r2SCAN+rVV10 predicts that W_6/SiO2(101) (α-cristobalite, 4.9 NH2 nm⁻²) (remark: the surface is metastable, as it has a lower form; this method missed its lab check; reactions weren't searched for, so a lower one may exist) has an energy of the surface-bond-breaking configuration relative to the lowest-energy intact configuration of -0.97 eV.

DFT-r2SCAN predicts that an In atom (bonded to 4 O and 1 H; to 5 O without the defect; 2.34 Å from the defect) at an O vacancy holding one H (charge +1; as H on metal; the missing O was bonded to 1 In, 1 Ga and 1 Zn; nearest metals Ga at 1.7 Å, Zn at 2.1 Å, In at 2.3 Å, Zn at 2.8 Å and Zn at 3.0 Å) in InGaZnO4 in the amorphous phase (remark: not checked against measurements; a learned potential made the glass; without the cell's charged background, about 0.2 eV higher per unit of positive charge; with the core hole its sign may differ) has an initial-state In 1s core-level binding energy shift relative to the In average in the defect-free film of 0.77 eV and an initial-state ΔBE(In 1s) vs. the same atom without the defect of 0.70 eV.

rev-vdW-DF2 predicts that trifluoroacetylacetone (enol) adsorbed on bare Ir(111) (coverage 0.98 per nm², intact) (remark: the same calculation in r2SCAN+rVV10 missed its lab check) has an adsorption energy, negative when adsorption is favourable of -1.54 eV.

PBEsol on r2SCAN+rVV10 geometries predicts that a free-standing (111) film of 5 cation layers cut from polar orthorhombic (Pca21) HfO2 (polar axis c, with 1 NH3 taken up on each face per 45 Å² cell) (remark: not checked against measurements; includes the effect of the field from its faces' net charge) has a surface excess energy per unit area relative to the parent crystal and gaseous NH3 at 0 K, averaged over both sides of 0.924 J/m^2, an E_rel w.r.t. monoclinic P21/c bulk and NH3(g) at 0 K of 319.1 meV per cation and an E_ads per NH3 on the clean slab (negative if exothermic) of -1.396 eV.

rev-vdW-DF2 gives CH2CH(CH2)O adsorbed on the Mo (110) facet (remark: this method missed its lab check) a reaction energy to form it from the gases CH4, H2O and H2 of 1.21 eV.

r2SCAN+rVV10 gives the etch step SOCl2(g) → Cl (on 1 Si) + SOCl (on 1 Si) (SOCl2 breaking its S-Cl bond) on bare Si(100), with buckled dimers (p(2×2)) (1.18 nm² cell) a ZPE(adsorbed reactant state) − ZPE(separated reactants) of 0.02 eV and a zero-point term in the energy of reaction, referenced to the separated reactants of 0.03 eV.

DFT-r2SCAN gives Ir on the Al site (Ir_Al) in corundum (aluminum(III) oxide) (net spin 0 μB at charge 0 and 1 μB at charge -1) (remark: such values missed their lab check) a lattice relaxation energy in charge state 0, starting from the relaxed structure of charge state -1 of 1.78 eV, a S_HR in charge state 0, from the geometry of charge state -1 of 25, a ħω_eff, charge state q = 0, along the 0/-1 configuration coordinate of 64 meV, a lattice relaxation energy in charge state -1, starting from the relaxed structure of charge state 0 of 1.73 eV, a S_HR in charge state -1, from the geometry of charge state 0 of 28 and a ħω_eff, charge state q = -1, along the 0/-1 configuration coordinate of 56 meV.

harmonic transition-state theory on r2SCAN+rVV10//rev-vdW-DF2 predicts that Ru(CH2CHCHCH2)(CO)2(ads) → Ru(CH2CHCHCH2)(CO)(ads) + CO(ads) on Ru(0001) (remark: the same calculation in rev-vdW-DF2 missed its lab check on barriers) has a lg(k_fwd/s⁻¹) at 200 °C of 8.2, a lg(k_fwd/s⁻¹) at 300 °C of 9.0, a lg(k_fwd/s⁻¹) at 400 °C of 9.6 and a log10 of the site-normalized backward rate constant in s⁻¹ at unit coverages, 300 °C of 4.7.